Calculated properties

| Crystal | Space group | Method | Hole mass (in the ab plane) [m_e] | Hole mass (along c) [m_e] |
|---|---|---|---|---|
| trigonal Rb3As2Br6Cl3 | P-3m1 | r2SCAN+rVV10 | 2.3 | 0.48 |